DFT results

compound & symmetry & method & worst-axis resistivity scaling figure of merit ρ$_{0}$ × λ [×10⁻¹⁶ Ω m²] \\
\hline
monoclinic NbWSeS$_{3}$ & #6 & r2SCAN+rVV10 & 763 \\
FeNi5As & P4/mmm & r²SCAN & 31.0 \\